Computed values

Calculations on Y6NiSi2S14 in P3 with r2SCAN yield a rms displacement at 298 K (S, c) of 0.090 Å and a rms displacement at 298 K (S, perpendicular to c) of 0.087 Å. Calculations on Ba₂CaCuGa₂F₁₄ in C2/c with r2SCAN yield a rms displacement at 298 K (Ba, a) of 0.094 Å, a rms displacement at 298 K (Ba, b) of 0.099 Å, a rms displacement at 298 K (Ba, c) of 0.102 Å, a rms displacement at 298 K (Ca, a) of 0.098 Å, a rms displacement at 298 K (Ca, b) of 0.086 Å and a rms displacement at 298 K (Ca, c) of 0.083 Å. With r2SCAN, we obtain for CaLa2B10O19 in C2 a rms displacement at 298 K (B, a) of 0.069 Å, a rms displacement at 298 K (B, b) of 0.071 Å, a rms displacement at 298 K (B, c) of 0.074 Å, a rms displacement at 298 K (O, a) of 0.077 Å, a rms displacement at 298 K (O, b) of 0.085 Å and a rms displacement at 298 K (O, c) of 0.084 Å. Calculations on CaNi(CO₃)₂ in R-3 with r2SCAN+U yield a rms displacement at 298 K (O, c) of 0.111 Å and a rms displacement at 298 K (O, perpendicular to c) of 0.087 Å.